Relaxed structures from a DFT study of these cases:
- a 2-atom Ta cluster on α-cristobalite SiO2(101) with 2.4 OSiMe3 and 2.4 OH per nm²
- a single Ta adatom on α-cristobalite SiO2(101) with 2.4 OSiMe3 and 2.4 OH per nm²
- a 3-atom Ta cluster on α-cristobalite SiO2(101) with 2.4 OSiMe3 and 2.4 OH per nm²
- a 4-atom Ta cluster on α-cristobalite SiO2(101) with 2.4 OSiMe3 and 2.4 OH per nm²
- a 5-atom Ta cluster on α-cristobalite SiO2(101) with 2.4 OSiMe3 and 2.4 OH per nm²
- a 6-atom Ta cluster on α-cristobalite SiO2(101) with 2.4 OSiMe3 and 2.4 OH per nm²

They can include metastable forms and reference structures, such as a clean host or a free molecule. Learned potentials proposed many of the starting structures, and made any amorphous part.

A slab (C12H48O64Si36Ta2, net moment 2 μB), relaxed in r2SCAN+rVV10 with the first 40 atoms held:
162
Lattice="12.8567 0 0 -2.0524 12.6918 0 0 0 30.6" pbc="T T F"
H 7.08 2.814 2
H 3.353 5.987 2
H -0.375 9.16 2
H 8.755 12.333 2
H 1.73 0.184 2.474
H 10.859 3.357 2.474
H 7.132 6.53 2.474
H 3.405 9.703 2.474
O 5.86 1.102 3.332
O 2.133 4.275 3.332
O 11.262 7.448 3.332
O 7.535 10.621 3.332
Si 6.589 2.542 3.355
Si 2.862 5.715 3.355
Si -0.866 8.888 3.355
Si 8.264 12.061 3.355
Si 2.254 0.294 3.843
O 9.266 0.518 3.774
Si 11.383 3.467 3.843
O 5.539 3.691 3.774
Si 7.656 6.64 3.843
O 1.812 6.864 3.774
Si 3.929 9.813 3.843
O 10.942 10.037 3.774
O 0 2.816 3.898
O 9.129 5.989 3.898
O 5.402 9.162 3.898
O 1.675 12.335 3.898
Si 5.232 0.017 4.345
O 2.383 1.84 4.29
Si 1.505 3.19 4.345
O 11.512 5.013 4.29
Si 10.634 6.363 4.345
O 7.785 8.186 4.29
Si 6.907 9.536 4.345
O 4.058 11.358 4.29
O 7.806 2.577 4.414
O 4.078 5.75 4.414
O 0.351 8.923 4.414
O 9.48 12.096 4.414
Si 9.103 1.723 4.834
Si 5.376 4.892 4.848
Si 1.647 8.067 4.845
O 10.412 2.669 4.865
O 6.681 5.845 4.866
O 2.955 9.017 4.867
Si 10.775 11.235 4.853
O -0.772 12.185 4.867
O 5.282 0.641 5.832
O 1.567 3.799 5.845
O 10.688 6.99 5.836
O 6.918 10.145 5.851
O 8.862 1.134 6.308
O 5.177 4.301 6.336
O 1.427 7.495 6.337
O 10.56 10.639 6.339
O 9.568 5.067 7.187
Si 4.856 0.217 7.323
O 0.498 1.875 7.256
Si 1.129 3.358 7.336
Si 10.228 6.54 7.317
O 5.829 8.247 7.281
O 2.144 11.428 7.278
Si 6.492 9.721 7.353
O 11.09 0.598 7.607
Si 9.597 1.179 7.74
O 3.594 6.944 7.739
O -0.125 10.137 7.743
O 7.35 3.769 7.763
Si 5.842 4.338 7.809
Si 2.096 7.53 7.806
Si -1.652 10.68 7.822
O 3.733 1.228 7.882
O 0.014 4.389 7.887
O 9.122 7.568 7.882
O 5.4 10.747 7.967
O 6.124 0.269 8.31
Si 12.538 0.9 8.265
O 9.682 2.69 8.321
Si 8.858 4.077 8.257
O 11.484 6.552 8.331
Si 5.077 7.243 8.307
O 7.766 9.755 8.341
Si 1.36 10.437 8.278
O 2.381 3.414 8.355
O 5.895 5.851 8.388
O 2.174 9.049 8.389
O -1.588 12.188 8.396
O 8.742 0.256 8.734
O 4.967 3.406 8.786
O 1.212 6.611 8.787
O 10.35 9.724 8.802
Si 3.624 2.512 8.865
Si -0.112 5.681 8.851
Si 8.99 8.843 8.877
Si 5.326 12.097 8.864
O 12.424 1.542 9.744
O 8.93 4.709 9.748
H 12.046 2.421 9.843
O 5.058 7.837 9.814
O 1.33 11.167 9.778
H 8.388 5.479 9.945
H 1.369 12.129 9.892
H 4.634 8.684 9.984
O 3.409 1.953 10.357
O -0.308 5.183 10.367
O 8.726 8.321 10.365
O 5.129 11.777 10.423
H 7.606 2.184 10.456
H -0.253 7.981 10.535
H 5.949 1.84 10.954
H 3.33 4.998 10.975
H 10.896 7.904 10.995
H 6.634 6.145 11.074
H 9.884 0.657 11.211
H 6.424 9.926 11.167
C 6.991 1.803 11.275
Ta 0.201 9.995 11.275
H 4.895 4.322 11.44
C -0.951 7.74 11.367
H 0.739 3.242 11.504
Si 7.537 0.077 11.734
C 3.842 4.389 11.726
Si 3.129 2.67 11.85
Si -0.515 5.981 11.82
Si 7.974 8.098 11.836
C 7.293 6.364 11.919
C 9.376 0.146 12.033
H 0.956 1.569 12.024
H 8.055 5.588 12.003
H 7.116 2.495 12.113
H 10.14 4.923 12.103
C 6.588 9.315 12.053
C 1.305 2.595 12.175
H 1.837 6.613 12.214
H 7.793 11.861 12.154
H -0.799 8.39 12.284
H 5.65 8.804 12.282
H 3.789 4.924 12.676
C 11.038 5.015 12.717
C 1.057 6.11 12.791
H 6.67 6.293 12.816
H 9.573 0.72 12.944
H 11.412 4.005 12.904
H 6.81 9.989 12.882
H 3.514 11.841 12.893
H 3.761 0.625 13.065
H 1.44 5.152 13.136
H 9.764 9.307 13.055
C 3.99 1.694 13.171
H 5.072 1.808 13.164
H 1.081 2.879 13.206
C 9.217 8.367 13.192
Ta -0.05 11.063 13.183
C 4.549 12.057 13.171
H 9.95 7.565 13.269
H 4.995 11.121 13.506
H 10.769 5.453 13.68
H 0.86 6.738 13.667
H 6.587 0.052 14.02
H 8.689 8.425 14.148
H 3.621 2.007 14.152

A slab (C12H48O64Si36Ta2), relaxed in r2SCAN+rVV10 with the first 40 atoms held:
162
Lattice="12.8567 0 0 -2.0524 12.6918 0 0 0 30.6" pbc="T T F"
H 7.08 2.814 2
H 3.353 5.987 2
H -0.375 9.16 2
H 8.755 12.333 2
H 1.73 0.184 2.474
H 10.859 3.357 2.474
H 7.132 6.53 2.474
H 3.405 9.703 2.474
O 5.86 1.102 3.332
O 2.133 4.275 3.332
O 11.262 7.448 3.332
O 7.535 10.621 3.332
Si 6.589 2.542 3.355
Si 2.862 5.715 3.355
Si -0.866 8.888 3.355
Si 8.264 12.061 3.355
Si 2.254 0.294 3.843
O 9.266 0.518 3.774
Si 11.383 3.467 3.843
O 5.539 3.691 3.774
Si 7.656 6.64 3.843
O 1.812 6.864 3.774
Si 3.929 9.813 3.843
O 10.942 10.037 3.774
O 0 2.816 3.898
O 9.129 5.989 3.898
O 5.402 9.162 3.898
O 1.675 12.335 3.898
Si 5.232 0.017 4.345
O 2.383 1.84 4.29
Si 1.505 3.19 4.345
O 11.512 5.013 4.29
Si 10.634 6.363 4.345
O 7.785 8.186 4.29
Si 6.907 9.536 4.345
O 4.058 11.358 4.29
O 7.806 2.577 4.414
O 4.078 5.75 4.414
O 0.351 8.923 4.414
O 9.48 12.096 4.414
Si 9.108 1.718 4.831
Si 1.647 8.07 4.838
Si 10.776 11.233 4.842
O 10.404 2.681 4.865
Si 5.382 4.892 4.857
O 6.681 5.851 4.865
O 2.956 9.017 4.866
O -0.777 12.19 4.864
O 5.274 0.666 5.824
O 10.67 7.045 5.801
O 6.926 10.161 5.848
O 1.483 3.775 5.862
O 8.937 1.061 6.288
O 1.426 7.492 6.325
O 10.564 10.571 6.296
O 5.249 4.322 6.37
Si 4.749 0.339 7.314
O 9.456 5.268 7.251
Si 10.153 6.729 7.287
O 5.745 8.392 7.338
O 1.965 11.59 7.259
Si 1.024 3.516 7.4
Si 6.455 9.844 7.362
O 0.322 2.08 7.524
Si 9.629 1.222 7.737
O 11.086 0.556 7.817
O 3.703 1.468 7.792
O 3.565 6.963 7.762
Si 2.096 7.631 7.783
O 9.074 7.825 7.757
O -0.13 10.035 7.751
Si -1.603 10.709 7.75
Si 5.831 4.446 7.878
O -0.01 4.672 7.871
O 5.381 10.933 7.898
O 7.341 3.87 8.007
O 9.737 2.796 8.086
O -1.4 12.259 8.115
O 5.992 0.36 8.346
Si 8.907 4.146 8.263
O 11.4 6.802 8.296
Si 5.029 7.339 8.331
O 2.275 9.17 8.263
Si 1.336 10.491 8.267
Si 12.578 0.867 8.425
O 2.317 3.614 8.37
O 5.905 5.984 8.38
O 7.689 9.907 8.406
O 8.623 0.485 8.757
Si -0.192 5.957 8.829
O 1.146 6.861 8.829
Si 8.978 9.025 8.844
O 10.304 9.949 8.814
Si 5.25 12.245 8.833
Si 3.546 2.684 8.852
O 4.893 3.588 8.866
O 9.187 4.678 9.813
O 1.334 11.053 9.79
O 4.963 7.913 9.851
O 12.579 1.086 9.991
H 4.446 8.711 9.998
H 0.879 11.884 9.953
H 11.448 3.197 10.103
H 8.478 5.191 10.225
O 3.281 2.08 10.311
H 7.274 2.278 10.301
O 8.812 8.417 10.314
O -0.508 5.611 10.38
O 5.112 11.889 10.409
H 6.8 6.24 10.814
H 0.514 8.563 11.05
H 7.853 12.387 11.012
H 5.781 1.904 11.141
H 2.482 6.504 11.125
H 9.455 1.593 11.223
C 6.864 1.916 11.247
H 6.242 9.742 11.166
Ta 11.357 1.817 11.445
H -1.198 8.312 11.389
Ta 10.778 4.17 11.491
Si 7.572 0.246 11.636
C 9.463 0.474 11.638
H 2.134 4.849 11.622
C -0.188 8.093 11.744
H 0.782 2.96 11.83
C 7.3 6.463 11.761
Si 8.07 8.165 11.769
Si 3.095 1.98 11.95
C 1.947 5.898 11.859
Si 0.118 6.254 11.855
H 2.452 12.621 11.925
H 7.141 2.644 12.015
H 8.041 5.686 12.004
H 4.484 4.045 12.105
C 6.821 9.508 12.057
H 0.811 1.211 12.238
H 0.768 12.219 12.228
C 3.604 0.257 12.446
C 1.299 2.178 12.407
H 7.335 10.419 12.373
H 6.529 6.388 12.533
H 9.83 0.412 12.682
H -0.064 8.574 12.717
H 10.466 2.921 12.839
C 4.141 3.278 12.802
H 2.378 6.095 12.843
H 6.123 9.23 12.851
C 11.988 5.249 13.01
H 10.111 7.492 13.016
C 9.347 8.263 13.114
H 9.849 9.234 13.114
H 4.088 11.591 13.141
H 5.024 2.837 13.267
C 4.964 12.229 13.263
H 3.8 0.207 13.52
H 1.184 2.428 13.464
H 3.566 3.777 13.584
H 11.235 5.805 13.587
H -0.287 4.648 13.711
H 5.748 11.635 13.731
H 6.751 0.344 13.95
H 8.87 8.134 14.09

A slab (C12H48O64Si36Ta2), relaxed in PBEsol with the first 40 atoms held:
162
Lattice="12.8567 0 0 -2.0524 12.6918 0 0 0 30.6" pbc="T T F"
H 7.08 2.814 2
H 3.353 5.987 2
H -0.375 9.16 2
H 8.755 12.333 2
H 1.73 0.184 2.474
H 10.859 3.357 2.474
H 7.132 6.53 2.474
H 3.405 9.703 2.474
O 5.86 1.102 3.332
O 2.133 4.275 3.332
O 11.262 7.448 3.332
O 7.535 10.621 3.332
Si 6.589 2.542 3.355
Si 2.862 5.715 3.355
Si -0.866 8.888 3.355
Si 8.264 12.061 3.355
Si 2.254 0.294 3.843
O 9.266 0.518 3.774
Si 11.383 3.467 3.843
O 5.539 3.691 3.774
Si 7.656 6.64 3.843
O 1.812 6.864 3.774
Si 3.929 9.813 3.843
O 10.942 10.037 3.774
O 0 2.816 3.898
O 9.129 5.989 3.898
O 5.402 9.162 3.898
O 1.675 12.335 3.898
Si 5.232 0.017 4.345
O 2.383 1.84 4.29
Si 1.505 3.19 4.345
O 11.512 5.013 4.29
Si 10.634 6.363 4.345
O 7.785 8.186 4.29
Si 6.907 9.536 4.345
O 4.058 11.358 4.29
O 7.806 2.577 4.414
O 4.078 5.75 4.414
O 0.351 8.923 4.414
O 9.48 12.096 4.414
Si 9.114 1.718 4.849
Si 10.774 11.238 4.827
O 10.409 2.688 4.875
Si 5.378 4.891 4.864
O 6.684 5.85 4.88
Si 1.652 8.07 4.859
O 2.962 9.023 4.883
O -0.765 12.178 4.884
O 10.724 7.02 5.829
O 5.257 0.612 5.863
O 1.518 3.72 5.877
O 6.941 10.167 5.858
O 8.978 1.078 6.322
O 10.508 10.538 6.269
O 5.173 4.332 6.373
O 1.451 7.55 6.383
Si 4.803 0.41 7.407
Si 1.119 3.513 7.443
O 9.337 5.465 7.381
Si 10.231 6.805 7.355
Si 6.506 9.949 7.407
O 5.766 8.512 7.478
O 2.023 11.648 7.527
Si -1.576 10.797 7.646
Si 9.722 1.361 7.748
O -0.137 10.028 7.67
O 11.174 0.685 7.83
O 0.49 2.093 7.794
O 7.336 3.838 7.824
Si 5.85 4.471 7.848
O 0.035 4.682 7.783
O 3.608 7.065 7.829
O 9.323 8.075 7.784
O 3.767 1.562 7.853
Si 2.111 7.667 7.861
O 5.489 11.103 7.929
O 9.811 2.962 8.004
O -1.32 12.337 8.016
Si 8.845 4.217 8.288
O 5.982 6.026 8.32
O 6.07 0.477 8.417
O 2.433 3.771 8.368
O 11.467 6.771 8.4
Si 5.091 7.373 8.407
O 2.208 9.202 8.439
O 7.755 10.022 8.446
Si 1.253 10.511 8.356
O 8.71 0.695 8.833
Si 12.552 0.989 8.751
Si 3.601 2.787 8.923
O 4.973 3.667 8.939
Si -0.115 5.874 8.855
O 1.201 6.829 8.898
Si 9.055 9.188 8.922
O 10.343 10.244 8.92
Si 5.373 12.408 8.897
O 11.777 2.193 9.922
H 12.028 3.143 9.939
O 8.955 4.548 9.881
O 0.813 11.08 9.873
O 5.067 7.799 9.984
H 4.615 8.628 10.208
Ta -1.441 11.82 10.215
H 8.35 5.215 10.25
O -0.324 5.265 10.346
O 3.309 2.244 10.396
O 8.937 8.546 10.381
H 1.494 11.434 10.486
O 5.273 12.029 10.481
H 7.611 2.546 10.584
H 0.255 8.298 10.861
H 6.878 6.416 11.139
H 11.352 8.07 11.067
H 9.949 1.507 11.186
H 6.321 9.807 11.184
H 6.056 2.007 11.259
Ta 12.476 0.865 11.407
C 7.14 2.043 11.442
H 8.292 12.413 11.371
C -0.521 7.887 11.527
H 2.496 12.632 11.635
Si 7.868 0.353 11.715
H 2.286 6.258 11.712
C 9.752 0.59 11.769
Si -0.181 6.075 11.819
Si 8.238 8.36 11.89
Si 3.014 1.887 11.994
H 8.361 5.874 12.042
C 7.556 6.625 11.984
C 6.903 9.63 12.099
H -1.352 12.001 12.058
H 0.812 12.112 12.156
C 3.683 0.154 12.29
H 7.319 2.679 12.325
C 1.222 1.937 12.42
H 7.367 10.585 12.391
H 0.884 2.992 12.497
H 10.44 5.27 12.527
C 1.558 5.904 12.459
H -0.48 8.451 12.473
H 3.84 4.14 12.696
H 1.804 4.862 12.714
H 10.015 0.763 12.829
H 6.955 6.507 12.901
H 6.209 9.325 12.899
H 5.096 2.912 12.96
C 4.014 3.101 13.017
C 11.455 5.242 12.952
H 10.042 9.592 13.019
H 11.731 4.181 13.085
C 9.507 8.646 13.218
H 4.034 0.041 13.329
H 10.24 7.832 13.308
H 4.126 12.185 13.31
C 5.212 12.356 13.339
H 1.684 6.51 13.372
H 1.146 1.517 13.455
H 5.701 11.415 13.622
H 11.433 5.712 13.948
H 7.464 0.405 14.131
H 3.71 3.023 14.075
H 8.988 8.746 14.187

A slab (C12H48O64Si36Ta2), relaxed in rev-vdW-DF2 with the first 40 atoms held:
162
Lattice="12.8567 0 0 -2.0524 12.6918 0 0 0 30.6" pbc="T T F"
H 7.08 2.814 2
H 3.353 5.987 2
H -0.375 9.16 2
H 8.755 12.333 2
H 1.73 0.184 2.474
H 10.859 3.357 2.474
H 7.132 6.53 2.474
H 3.405 9.703 2.474
O 5.86 1.102 3.332
O 2.133 4.275 3.332
O 11.262 7.448 3.332
O 7.535 10.621 3.332
Si 6.589 2.542 3.355
Si 2.862 5.715 3.355
Si -0.866 8.888 3.355
Si 8.264 12.061 3.355
Si 2.254 0.294 3.843
O 9.266 0.518 3.774
Si 11.383 3.467 3.843
O 5.539 3.691 3.774
Si 7.656 6.64 3.843
O 1.812 6.864 3.774
Si 3.929 9.813 3.843
O 10.942 10.037 3.774
O 0 2.816 3.898
O 9.129 5.989 3.898
O 5.402 9.162 3.898
O 1.675 12.335 3.898
Si 5.232 0.017 4.345
O 2.383 1.84 4.29
Si 1.505 3.19 4.345
O 11.512 5.013 4.29
Si 10.634 6.363 4.345
O 7.785 8.186 4.29
Si 6.907 9.536 4.345
O 4.058 11.358 4.29
O 7.806 2.577 4.414
O 4.078 5.75 4.414
O 0.351 8.923 4.414
O 9.48 12.096 4.414
Si 9.111 1.712 4.857
O 10.411 2.683 4.886
Si 5.377 4.891 4.864
O 6.687 5.85 4.892
Si 1.648 8.067 4.856
O 2.963 9.02 4.894
Si 10.776 11.235 4.853
O -0.762 12.184 4.894
O 5.286 0.645 5.846
O 10.734 7.058 5.814
O 1.5 3.7 5.901
O 6.921 10.173 5.86
O 8.96 1.041 6.32
O 10.536 10.579 6.322
O 5.155 4.319 6.367
O 1.411 7.49 6.354
O 9.412 5.327 7.212
Si 10.197 6.739 7.306
Si 4.787 0.37 7.362
O 5.731 8.463 7.432
Si 6.47 9.91 7.401
O 2.031 11.593 7.407
Si 1.086 3.446 7.462
O 3.59 6.948 7.748
O -0.125 10.017 7.741
Si 9.688 1.285 7.764
O 3.716 1.503 7.802
O 0.477 1.997 7.777
O 7.339 3.802 7.788
Si 5.855 4.443 7.831
Si 2.108 7.602 7.814
O 9.141 7.881 7.764
Si -1.607 10.711 7.763
O 11.139 0.6 7.868
O -0.005 4.6 7.863
O 9.787 2.883 8.033
O 5.432 11.041 7.951
Si 8.861 4.18 8.219
O 5.987 5.993 8.334
O 2.267 9.145 8.348
Si 1.319 10.474 8.332
O -1.423 12.233 8.289
O 6.021 0.45 8.415
O 2.389 3.687 8.431
O 11.419 6.736 8.378
Si 5.051 7.321 8.361
O 7.728 9.963 8.434
O 8.666 0.625 8.846
Si 12.486 0.98 8.811
Si 3.614 2.715 8.886
O 4.971 3.615 8.902
Si -0.151 5.863 8.865
O 1.181 6.802 8.873
Si 8.979 9.034 8.897
O 10.345 9.949 8.911
Si 5.311 12.358 8.906
O 11.695 2.256 9.836
H 11.952 3.201 9.793
O 8.976 4.654 9.785
O 4.934 7.778 9.931
O 1.052 11.038 9.87
H 8.445 5.423 10.055
H 4.375 8.549 10.118
H 1.613 11.76 10.208
O 8.762 8.362 10.344
O 3.443 2.091 10.373
O -0.356 5.333 10.389
Ta -1.53 11.917 10.507
O 5.162 12.015 10.495
H 7.486 2.555 10.609
H -0.048 8.363 10.725
H 11.052 8.124 10.907
H 6.189 9.767 10.979
H 5.887 1.98 11.115
H 6.624 6.298 11.143
H 9.757 1.559 11.294
H 0.817 3.314 11.302
H 3.581 5.077 11.308
C 6.941 2.043 11.416
C -0.836 7.992 11.401
Ta 12.261 0.975 11.473
H 8.111 12.472 11.489
Si 7.674 0.356 11.744
Si -0.466 6.21 11.831
Si 8 8.269 11.835
C 9.553 0.639 11.868
H 1.246 1.472 11.887
Si 3.144 2.688 11.907
H 5.046 4.24 11.86
C 6.691 9.585 11.935
C 3.968 4.359 12.047
C 7.272 6.548 11.996
C 1.267 2.654 12.056
H 8.038 5.768 12.122
H 1.96 6.656 12.132
H 7.013 2.68 12.313
H 10.141 5.248 12.269
H -0.816 8.63 12.299
H 7.163 10.526 12.251
H 5.925 9.319 12.68
C 11.094 5.289 12.815
C 1.16 6.223 12.751
H 9.783 0.814 12.934
H 6.634 6.51 12.895
H 3.402 0.475 12.979
H 11.43 4.248 12.957
H 3.841 4.799 13.047
H 9.748 9.558 13.01
H 0.93 2.923 13.069
H 1.481 5.23 13.086
C 3.787 1.488 13.182
H 4.882 1.455 13.231
C 9.22 8.61 13.208
H 3.944 11.957 13.223
C 4.979 12.311 13.339
H 9.959 7.813 13.356
H 1.049 6.862 13.642
H 5.589 11.467 13.682
H 10.919 5.729 13.807
H 7.036 0.383 14.133
H 8.655 8.725 14.149
H 3.414 1.78 14.178

A slab (C12H48O64Si36Ta2, net moment 2 μB), relaxed in PBEsol with the first 40 atoms held:
162
Lattice="12.8567 0 0 -2.0524 12.6918 0 0 0 30.6" pbc="T T F"
H 7.08 2.814 2
H 3.353 5.987 2
H -0.375 9.16 2
H 8.755 12.333 2
H 1.73 0.184 2.474
H 10.859 3.357 2.474
H 7.132 6.53 2.474
H 3.405 9.703 2.474
O 5.86 1.102 3.332
O 2.133 4.275 3.332
O 11.262 7.448 3.332
O 7.535 10.621 3.332
Si 6.589 2.542 3.355
Si 2.862 5.715 3.355
Si -0.866 8.888 3.355
Si 8.264 12.061 3.355
Si 2.254 0.294 3.843
O 9.266 0.518 3.774
Si 11.383 3.467 3.843
O 5.539 3.691 3.774
Si 7.656 6.64 3.843
O 1.812 6.864 3.774
Si 3.929 9.813 3.843
O 10.942 10.037 3.774
O 0 2.816 3.898
O 9.129 5.989 3.898
O 5.402 9.162 3.898
O 1.675 12.335 3.898
Si 5.232 0.017 4.345
O 2.383 1.84 4.29
Si 1.505 3.19 4.345
O 11.512 5.013 4.29
Si 10.634 6.363 4.345
O 7.785 8.186 4.29
Si 6.907 9.536 4.345
O 4.058 11.358 4.29
O 7.806 2.577 4.414
O 4.078 5.75 4.414
O 0.351 8.923 4.414
O 9.48 12.096 4.414
Si 9.111 1.722 4.861
O 10.42 2.674 4.88
Si 5.378 4.893 4.856
O 6.689 5.845 4.881
Si 1.647 8.067 4.851
O 2.962 9.014 4.882
Si 10.779 11.232 4.858
O -0.773 12.195 4.887
O 10.705 6.993 5.84
O 6.946 10.178 5.842
O 5.256 0.611 5.86
O 1.527 3.777 5.869
O 1.381 7.484 6.335
O 10.562 10.61 6.343
O 8.949 1.161 6.374
O 5.161 4.317 6.352
O 5.852 8.247 7.212
O 9.736 5.023 7.283
Si 10.307 6.537 7.341
Si 6.499 9.725 7.334
Si 4.831 0.218 7.381
Si 1.191 3.434 7.417
O 2.076 11.454 7.36
O 0.587 1.924 7.498
O 3.614 6.918 7.582
O 7.41 3.882 7.669
Si 5.888 4.399 7.802
Si 2.137 7.554 7.767
O -0.113 10.023 7.775
Si -1.619 10.596 7.819
O 11.128 0.715 7.858
Si 9.585 1.223 7.867
O 3.766 1.303 7.944
O 9.129 7.513 7.889
O 0.074 4.447 8.009
O 5.396 10.739 7.95
Si 5.054 7.27 8.238
O 6.138 0.271 8.343
Si 8.862 4.143 8.34
O 11.572 6.663 8.34
O 2.272 9.064 8.345
O 7.774 9.742 8.335
Si 12.629 0.874 8.4
O 2.498 3.545 8.365
O 5.909 5.907 8.406
Si 1.353 10.417 8.391
O -1.551 12.12 8.403
O 9.578 2.703 8.521
O 8.75 0.216 8.807
O 5.097 3.437 8.828
O 1.313 6.665 8.833
O 10.338 9.698 8.83
Si 3.712 2.6 8.912
Si -0.046 5.787 8.927
Si 8.979 8.8 8.865
Si 5.316 12.06 8.897
O 4.899 7.923 9.719
O 8.798 4.837 9.81
H 4.397 8.756 9.771
H 8.532 5.773 9.859
O 1.295 10.979 9.896
O -0.172 1.29 10.02
O 8.662 8.229 10.347
H 0.429 11.292 10.345
H 0.364 2.038 10.357
O 3.474 2.176 10.449
O 5.111 11.626 10.436
O -0.262 5.405 10.478
H -0.216 8.51 10.723
H 5.968 1.871 10.799
H 7.752 1.89 10.812
H 3.866 5.278 10.979
H 10.965 7.988 11.001
Ta 10.684 12.08 11.19
H 8.658 11.028 11.26
C 6.856 1.619 11.397
H 0.948 3.726 11.37
C -0.889 8.021 11.449
H 5.3 4.376 11.525
H 5.98 9.654 11.531
H 2.157 6.986 11.67
C 4.248 4.606 11.763
Si 3.3 3.007 11.897
Si -0.226 6.341 11.881
H 5.942 7.907 11.869
Si 8.269 8.73 11.898
Si 4.9 12.506 11.856
H 2.497 11.908 12.035
C 1.463 3.137 12.149
C 6.435 8.854 12.136
H 10.218 10.284 12.133
C 9.069 10.412 12.097
H 1.063 2.09 12.195
H 6.864 2.257 12.295
H -0.915 8.692 12.326
H 9.348 0.03 12.529
C 1.518 6.606 12.482
Ta -0.503 12.046 12.632
H 4.23 5.16 12.716
H 10.611 5.181 12.749
H 3.556 10.659 12.729
C 3.4 11.748 12.652
H 1.986 5.704 12.897
H 8.517 6.491 12.922
C 6.372 12.333 12.988
H 1.21 3.591 13.12
C 11.624 5.388 13.127
H 10.012 7.435 13.142
C 8.917 7.498 13.126
H 8.794 10.884 13.054
H 6.233 9.059 13.202
H 5.043 1.869 13.308
C 3.96 2.042 13.346
H 12.101 4.42 13.348
H 1.497 7.376 13.273
H 6.545 11.298 13.313
H 3.457 1.058 13.448
H 3.214 12.138 13.664
H 8.23 0.246 13.89
H 11.533 5.944 14.074
H 8.574 7.791 14.134
H 3.735 2.617 14.261

A slab (C12H48O64Si36Ta2, net moment 2 μB), relaxed in rev-vdW-DF2 with the first 40 atoms held:
162
Lattice="12.8567 0 0 -2.0524 12.6918 0 0 0 30.6" pbc="T T F"
H 7.08 2.814 2
H 3.353 5.987 2
H -0.375 9.16 2
H 8.755 12.333 2
H 1.73 0.184 2.474
H 10.859 3.357 2.474
H 7.132 6.53 2.474
H 3.405 9.703 2.474
O 5.86 1.102 3.332
O 2.133 4.275 3.332
O 11.262 7.448 3.332
O 7.535 10.621 3.332
Si 6.589 2.542 3.355
Si 2.862 5.715 3.355
Si -0.866 8.888 3.355
Si 8.264 12.061 3.355
Si 2.254 0.294 3.843
O 9.266 0.518 3.774
Si 11.383 3.467 3.843
O 5.539 3.691 3.774
Si 7.656 6.64 3.843
O 1.812 6.864 3.774
Si 3.929 9.813 3.843
O 10.942 10.037 3.774
O 0 2.816 3.898
O 9.129 5.989 3.898
O 5.402 9.162 3.898
O 1.675 12.335 3.898
Si 5.232 0.017 4.345
O 2.383 1.84 4.29
Si 1.505 3.19 4.345
O 11.512 5.013 4.29
Si 10.634 6.363 4.345
O 7.785 8.186 4.29
Si 6.907 9.536 4.345
O 4.058 11.358 4.29
O 7.806 2.577 4.414
O 4.078 5.75 4.414
O 0.351 8.923 4.414
O 9.48 12.096 4.414
Si 9.109 1.719 4.865
O 10.422 2.673 4.89
Si 5.378 4.891 4.859
O 6.691 5.846 4.891
Si 1.646 8.064 4.857
O 2.963 9.014 4.892
Si 10.777 11.227 4.868
O -0.772 12.194 4.897
O 10.702 7.005 5.838
O 6.938 10.196 5.838
O 5.244 0.621 5.861
O 1.538 3.792 5.869
O 5.163 4.293 6.349
O 1.377 7.463 6.338
O 10.561 10.576 6.346
O 8.932 1.139 6.371
O 5.837 8.251 7.196
O 9.703 5.046 7.283
Si 10.28 6.563 7.34
Si 6.468 9.743 7.326
O 2.048 11.448 7.343
Si 4.8 0.221 7.379
Si 1.165 3.442 7.41
O 0.545 1.934 7.46
O 3.616 6.873 7.589
O 7.414 3.817 7.689
O 11.124 0.637 7.827
Si 5.897 4.369 7.799
Si 2.141 7.528 7.77
O -0.123 9.973 7.812
Si -1.625 10.579 7.829
Si 9.595 1.193 7.856
O 3.72 1.297 7.945
O 9.102 7.553 7.87
O 5.349 10.75 7.933
O 0.038 4.462 7.982
Si 5.067 7.247 8.223
Si 8.877 4.114 8.338
O 2.296 9.048 8.331
O 7.734 9.78 8.341
O 6.1 0.283 8.355
Si 12.628 0.851 8.367
O 2.451 3.538 8.399
O 5.949 5.893 8.379
O 11.543 6.687 8.35
Si 1.358 10.392 8.383
O -1.506 12.121 8.36
O 9.642 2.691 8.486
O 8.729 0.219 8.807
O 5.071 3.432 8.82
O 1.298 6.66 8.843
Si 3.684 2.594 8.923
Si -0.075 5.793 8.922
Si 8.935 8.826 8.869
O 10.304 9.721 8.858
Si 5.288 12.068 8.894
O 4.914 7.899 9.709
O 8.811 4.792 9.824
H 4.384 8.713 9.778
H 8.481 5.706 9.891
O 1.338 10.955 9.898
O -0.198 1.284 9.987
H 0.274 2.082 10.298
O 8.575 8.236 10.337
H 0.505 11.297 10.346
O 5.093 11.642 10.44
O 3.487 2.184 10.473
O -0.295 5.394 10.469
H 6.072 1.953 10.698
H -0.342 8.503 10.728
H 7.851 1.911 10.754
H 3.761 5.341 10.799
H 10.857 7.921 10.983
C 6.933 1.686 11.322
H 5.265 4.558 11.336
Ta 10.595 12.118 11.298
H 0.973 3.757 11.373
C -1.008 7.99 11.442
H 5.867 9.602 11.516
H 8.559 11.024 11.48
C 4.213 4.74 11.603
H 2.077 7.03 11.681
Si 4.907 12.576 11.836
Si 3.337 3.106 11.876
Si -0.298 6.325 11.88
Si 8.151 8.666 11.905
H 5.803 7.882 11.969
H 2.475 12.106 12.04
H 10.113 10.169 12.126
H 1.11 2.163 12.225
H 6.943 2.347 12.202
C 1.501 3.204 12.165
C 6.317 8.834 12.156
C 8.994 10.312 12.217
H -1.067 8.646 12.327
H 9.357 0.064 12.53
H 4.198 5.35 12.52
C 1.433 6.679 12.502
C 3.372 11.884 12.639
H 10.566 5.092 12.697
H 3.467 10.787 12.692
H 8.419 6.35 12.755
Ta -0.605 12.122 12.77
H 1.925 5.829 12.99
C 6.369 12.399 12.991
H 1.254 3.678 13.126
C 11.562 5.321 13.102
C 8.749 7.35 13.079
H 9.838 7.332 13.19
H 1.366 7.498 13.238
H 6.145 9.114 13.209
H 8.809 10.686 13.233
H 5.154 2.149 13.348
H 12.059 4.363 13.31
C 4.066 2.272 13.381
H 6.521 11.376 13.358
H 3.605 1.287 13.563
H 3.222 12.262 13.66
H 8.231 0.35 13.867
H 11.436 5.849 14.059
H 8.31 7.534 14.071
H 3.824 2.909 14.248
